r²SCAN+rVV10 predicts that CuPmCaSe$_3$ (P2$_1$/m, no. 11) (remark: 4f levels left out) has a calculated least direct gap of 0.66 eV.